crystal & space group & system & method & remark & result \\
\hline
a free-standing (100) film of 6 cation layers cut from polar orthorhombic (Pca21) HfO2 & - & polar axis c, 1×2 cell, bare, doped with 2 N for O and 1 O vacancy per 51 Å² cell, dopants in the outermost cation layer & one-shot HSE06 on r2SCAN+rVV10 orbitals and geometries & not checked against measurements; the doped film is only metastable; the k-mesh can miss a band edge & ionisation energy (face near the dopants) 7.69 eV; ionisation energy (far face) 7.95 eV; electron affinity (face near the dopants) 2.63 eV; electron affinity (far face) 2.89 eV; theoretical band gap (counting any surface states) 5.06 eV \\
SeZn & F$\bar{4}$3m, no. 216 & Frank partial bounding an intrinsic stacking fault, Burgers vector 1/3⟨111⟩, line along ⟨110⟩, fault plane (111), lowest core structure found, dipole array with cores 17 Å apart & HSE06 on r2SCAN geometries & this method missed its lab check & highest filled level above the bulk valence band (over both cores, with a bulk gap of 2.42 eV) 0.90 eV; lowest empty level above the bulk valence band (over both cores, with a bulk gap of 2.42 eV) 2.20 eV \\
second intermediate in the aqueous cleavage of the Si-Si bond of Si(OSiH3)2(SiH3)-SiH3 (a cluster model of silicon under its native oxide) by HF2⁻ & - & 3 further explicit waters, etchant at 1 mol/L, associative path; at this point: with the bond broken and a new group on the center & ωB97M-V/SMD//B3LYP-D4 & - & intrinsic atomic orbital charge on the central Si 1.57 e; intrinsic atomic orbital charge on the leaving Si -0.27 e; Si-F Wiberg bond order (new bond) 0.61 \\
wurtzite (B4) ZnO with a bare (10$\bar{1}$0) surface & - & Hf atom (in Cl2Hf; bonded to 2 Cl, and to 4 O of the surface) of the adsorbed product of the step HfCl3* → HfCl2* + Cl* (earlier: HfCl4 dissociates at its bond to Cl), coverage 0.75 per nm² & PBEsol ΔSCF on r2SCAN+rVV10 geometries & not checked against measurements; the product may have lower forms; less sure for a transition metal in a compound & core-level Hf 4f7/2 binding-energy shift (relative to Hf bonded to 4 Cl in gaseous HfCl4) -2.37 eV \\
amorphous InGaZnO4 of low density (4.75 g/cm³) & - & Zn atom (with a share of the trapped electrons; neighbours O at 1.96 and 1.97 Å; nearest metal Ga at 2.40 Å; 4.02 Å from the defect) at an O vacancy holding one H (charge -1; as H on metal; the missing O was bonded to 1 Ga and 3 Zn; nearest metals Ga at 1.7 Å, Zn at 1.8 Å, Zn at 2.1 Å, Ga at 3.7 Å and In at 3.7 Å) & DFT (r2SCAN) & not checked against measurements; a learned potential made the glass; it may ionize in a larger cell; metals trap two of the electrons, and in HSE06 such forms are almost never as stable as charge +1; without the cell's charged background, about 0.2 eV higher per unit of positive charge; with the core hole its sign may differ & initial-state Zn 1s binding-energy shift (relative to its element's mean in the defect-free film) 0.34 eV; initial-state Zn 1s binding-energy shift (relative to the same atom without the defect) -0.22 eV \\
YNiAl2 & Cmcm & r2SCAN structure, axes a < c < b & LAK & - & ballistic conductance per area (across the (001) plane) 0.300 ×10¹⁵ S/m²; ballistic conductance per area (across the (100) plane) 0.523 ×10¹⁵ S/m²; ballistic conductance per area (across the (010) plane) 0.345 ×10¹⁵ S/m²; ballistic conductance per area (across the (110) plane) 0.516 ×10¹⁵ S/m²; ballistic conductance per area (across the (101) plane) 0.483 ×10¹⁵ S/m²; ballistic conductance per area (across the (011) plane) 0.359 ×10¹⁵ S/m² \\
Si & - & Au–N defect pair (Au$_\text{Si}$–N$_\text{Si}$), charge +1, spin 1/2, about C1 symmetry, nucleus: Si with 3 Si at 2.33 to 2.36 Å and 1 Au at 2.42 Å, with the most spin & r2SCAN on HSE06 geometries & - & net spin on the atom (in its Voronoi cell) 0.188 electrons \\
CaF2 & Fm-3m & interstitial As, in the lowest form on its migration path & DD-r2SCAN & a rival form or path lies close; not checked against measurements & lowest principal value of the elastic dipole (positive if it expands the crystal) (charge -1, Fermi level at the valence band top) 15.4 eV; middle principal value of the elastic dipole (positive if it expands the crystal) (charge -1, Fermi level at the valence band top) 16.3 eV; highest principal value of the elastic dipole (positive if it expands the crystal) (charge -1, Fermi level at the valence band top) 34.4 eV \\
NTa & P$\bar{6}$m2, no. 187 & Si diffusion via vacancies, on N's site, paired with a vacancy of N, rich limits set by the pure elements or spontaneous vacancies, ignoring other compounds & DFT (r2SCAN) & this method missed its lab check; may not be converged with the cell's size; diffusion in real samples may be far faster & activation energy of diffusion with equilibrium vacancies (Ta-rich) 6.60 eV; activation energy of diffusion with equilibrium vacancies (N-rich) 9.25 eV \\
Ru(0001) with a quarter monolayer of atomic oxygen adsorbed at hcp hollows in a (2×2) arrangement & - & surface Ru atom (bonded to H, O and 9 Ru; 1.1 Å below the adsorbate-free surface's top heavy atom; one of 3 alike) beside reacted SiHMe3 (split into C3H9Si (on O) and H (on Ru)), coverage 0.99 per nm² & PBEsol ΔSCF on r2SCAN+rVV10 geometries & its lab check passed, but had no case like this; other products may be lower & core-level Ru 3d5/2 binding energy (from the Fermi level, calibrated to one measured line) 280.05 eV; core-level Ru 3d5/2 binding-energy shift (relative to the substrate's own line) 0.06 eV \\
AlNi & Pm$\bar{3}$m, no. 221 & unsupported 2.23-nm-thick nanosheet with (110) faces, made, 11 atomic layers, 300 K, current along [001] & PBEsol on rescaled r2SCAN geometries & not checked against measurements & ballistic conductance per width (Fermi level shifted by -0.2 eV) 26.8 G₀/nm; ballistic conductance per width (Fermi level shifted by -0.1 eV) 26.9 G₀/nm; ballistic conductance per width (Fermi level shifted by +0.1 eV) 27.2 G₀/nm; ballistic conductance per width (Fermi level shifted by +0.2 eV) 26.1 G₀/nm \\
a free-standing (100) film of 6 cation layers cut from monoclinic (P21/c) ZrO2 & - & at +3% biaxial strain, bare & r2SCAN+rVV10 & not checked against measurements & surface energy (mean of both faces, relative to the equally strained crystal) 1.83 J/m²; energy relative to the bulk monoclinic (P21/c) phase without strain 629.6 meV per cation; energy of the equally strained crystal that it was cut from relative to the bulk monoclinic (P21/c) phase without strain 71.0 meV per cation; magnitude of the difference between its faces' vacuum levels 0.00 eV \\
NiSi & Pnma, no. 62 & unsupported 1.84-nm-thick nanosheet with (010) faces, made, 11 atomic layers, with 3.5 N atoms/nm² adsorbed in an ordered layer on the top face & DFT (r2SCAN) & not checked against measurements & adsorption energy per N atom (against ½ N2, negative if bound, without zero-point energy) -1.16 eV \\
GaN(0001) with a full mixed monolayer on the first-layer Ga atoms (75% NH$_2$, 25% NH$_3$) & - & band of the antisymmetric N-H stretch of weakly hydrogen-bonded NH2 bonded to Ga (the higher in wavenumber of 2 such; 3 modes per cell), 1.0 nm² cell & rev-vdW-DF2 & the slab has an unscreened polarization field & mean length of the stretching bonds 1.024 Å \\
SiHF2 adsorbed on Si-terminated C49-TiSi2(021) (axes a < c < b) & - & - & rev-vdW-DF2 & - & shortest bond from adsorbate Si to surface Si 2.29 Å; shortest bond from adsorbate Si to surface Ti 2.84 Å; shortest bond from adsorbate H to surface Ti 1.94 Å; F-Si bond length within the adsorbate 1.60 Å; Si-H bond length within the adsorbate 1.56 Å \\
gas-phase DEA reaction AlHCl2 + e⁻ → AlCl2⁻ + H & - & - & B2GP-PLYP-D3(BJ)//ωB97X-D3(BJ) & not checked against measurements & thermochemical threshold energy at 0 K 1.23 eV \\
corundum (Al$_2$O$_3$) & - & Cd atom occupying an Al lattice site (Cd$_\text{Al}$), net spin 1 μB at charge 0 and 0 μB at charge -1 & HISS & such values missed their lab check & relaxation energy (charge 0, from the geometry of charge -1) 1.00 eV; Huang Rhys factor (charge 0, from the geometry of charge -1) 15; effective phonon energy (charge 0, along the 0/-1 configuration coordinate) 52 meV; relaxation energy (charge -1, from the geometry of charge 0) 1.37 eV; Huang Rhys factor (charge -1, from the geometry of charge 0) 20; effective phonon energy (charge -1, along the 0/-1 configuration coordinate) 58 meV \\
SF4 adsorbed on bare Ge(100), with buckled dimers (p(2×2)) & - & coverage 0.78 per nm², reacted: split into SF2 (on Ge) and 2 × F (on Ge), 2 S-F bonds opened & RPBE-D3//r2SCAN+rVV10 & the same calculation in r2SCAN+rVV10 missed its lab check; other products may be lower & reactive adsorption energy from the gas (negative if exothermic) -2.74 eV \\
a 4-layer stack of MoS2 in AbA BcB CaC AbA stacking & - & sites lettered from the bottom, anions in capitals & HSE06-D3(BJ) on r2SCAN+rVV10 geometries & not checked against measurements & electrostatic potential step (vacuum above minus below) -152.8 mV; out-of-plane 2D polarization (positive upward) -1.353 pC/m \\
InGaZnO$_4$ in the R3m structure with 11.1% Si occupancy of the Zn positions (dopant density 1.4×10²¹ cm⁻³) & - & crystal with Ga and Zn in separate layers, periodic array of neutral dopants, at the undoped r2SCAN lattice, no spin-orbit coupling & TASK on r2SCAN geometries & the same calculation in HSE06 missed its lab check & theoretical change in the band gap (undoped host with as many electrons in jellium) -0.064 eV; rise of the absorption edge (undoped host with as many electrons in jellium) 1.755 eV; optical effective mass (undoped host with as many electrons in jellium) 0.624 m_e; unscreened plasma energy (undoped host with as many electrons in jellium) 2.45 eV \\
(OH + H)/AlN(10$\bar{1}$0) (1 OH per top Al site, 1 H per top N site) & - & etch step *Al + *OH + HBr(g) → *Al-Br + H2O(g) (HBr turning OH into H2O), 0.93 nm² cell & RPBE//r2SCAN+rVV10 & not checked against measurements; the surface is metastable, as it has a lower form & reaction energy (from the separated reactants to the separated products) -0.05 eV; reaction energy (from the separated reactants to the adsorbed products, before desorption) -0.14 eV; desorption energy of the gaseous product 0.09 eV \\
gaseous Se(NH2)⁻ & - & singlet, anion of: amidoselenium & ωB97X-D3(BJ) & - & zero-point energy 0.689 eV \\
amorphous Si$_3$N$_4$ with NH$_2$ and NH surface densities of 4.3 and 4.3 nm⁻², respectively & - & C atom (bonded to 2 H, N and C) of intact adsorbed BuNH2, coverage 0.86 per nm² & PBEsol ΔSCF on r2SCAN+rVV10 geometries & its lab check passed, but had no case like this; one small patch, and a learned potential made the glass; the surface is metastable, as it has a lower form; a bond of the surface opens & core-level C 1s binding energy (from the vacuum level of the adsorbate-free surface, calibrated to one measured line) 290.95 eV \\
gaseous IrS & - & name: iridium monosulfide & CCSD(T)//ωB97X-D3(BJ) & not checked against measurements & vertical ionization energy 8.85 eV; adiabatic ionization energy 8.83 eV; vertical electron affinity 2.04 eV; adiabatic electron affinity 2.07 eV; anion vertical detachment energy 2.07 eV \\
HfO$_4$Zr & P$\bar{1}$, no. 2 & Ge atom occupying a Zr lattice site (Ge$_\text{Zr}$), an ordered alloy & hybrid DFT (HSE06) & the carriers may be the host's own; a charge may not be stable & highest stable charge 2 e \\
cation-anion co-doped m-HfO$_2$ (P21/c), La on 6.25% of cation sites, F on 3.12% of anion sites & - & stress-free, one quasi-random Hf30La2O62F2 cell & r2SCAN+rVV10 & - & effective coordination number of F 2.7; mean bond length of F 2.211 Å \\
TiN(100) (clean surface) & - & reaction C5H7O2* + H2 → Hacac + H* at a full inhibitor layer of acetylacetone (enol) (bound by Hacac → C5H7O2* + ½ H2; 3.4 per nm²), 1.78 nm² cell & optB88-vdW//r2SCAN+rVV10 & r2SCAN+rVV10 missed its lab check on layers' densities and losses & activation barrier (from the adsorbed state) 1.38 eV; transition-state energy (relative to the separated reactants) 1.18 eV; reaction energy (from the separated reactants to the adsorbed products) 1.17 eV; reaction energy (from the separated reactants to the separated products) 2.25 eV; desorption energy of the gaseous product 1.08 eV \\
elementary step CH$_3$CCH* → CH$_2$CCH* + H* at the Al/Ir-terminated (110) surface of IrAl & - & - & rev-vdW-DF2 & not checked against measurements & reaction energy (each species adsorbed separately) 0.04 eV \\
Hf$_{0.5}$Zr$_{0.5}$O$_2$ (polar orthorhombic Pca2₁) doped with Co on 3.12% of the cation sublattice and charge-balanced by vacancies on 1.56% of O sites & - & stress-free, one quasi-random Zr16Hf15CoO63 cell, uniform polarization reversal with oxygen crossing the cation planes, through Pbcm & HSE06 on r2SCAN+rVV10 geometries & - & theoretical band gap (at the transition state) 4.04 eV \\
α-cristobalite SiO2(101) with 4.9 single silanols per nm² & - & O atom (in C6H20HfN3O3Sn; bonded to H and Hf; one of 2 alike) of the adsorbed product of the step Hf-O-H* + Sn(NMe2)4 → Hf-O-Sn(NMe2)3* + HNMe2 (earlier: HfCl4 binds at O-H and loses Cl as HCl, then H2O replaces the grafted group's Cl with OH, releasing HCl (three times)), coverage 0.61 per nm² & PBEsol ΔSCF on r2SCAN+rVV10 geometries & not checked against measurements; the product may have lower forms & core-level O 1s binding-energy shift (relative to O bonded to 2 H in gaseous H2O) -2.47 eV \\
the aqueous oxidation of the Si-Si bond of SiH2-SiH2 in the ring SiH2(SiH2)3 (a cluster model of amorphous silicon) by peracetic acid & - & 3 further explicit waters, etchant at 1 mol/L, multistep oxidation & ωB97M-V/C-PCM//B3LYP-D4 & this method missed its lab check & Gibbs energy of the reactant complex relative to the separated reactants (25 °C) 29.9 kJ/mol; Gibbs energy of the intermediate relative to the separated reactants (with the bond whole, 25 °C) 92.6 kJ/mol; Gibbs energy of the second transition state relative to the separated reactants (Si-O forms, Si-Si breaks, O-O breaks and 2 H transfers, 25 °C) 105.1 kJ/mol; Gibbs energy of the product complex relative to the separated reactants (25 °C) -503.0 kJ/mol \\
gas-phase electron–InCl$_2$(OCH$_2$CF$_3$) collision process yielding the InCl(OCH$_2$CF$_3$)⁺ fragment ion, a neutral Cl atom and 2 free electrons & - & - & B2GP-PLYP-D3(BJ)//ωB97X-D3(BJ) & not checked against measurements & thermochemical threshold energy at 0 K 11.39 eV \\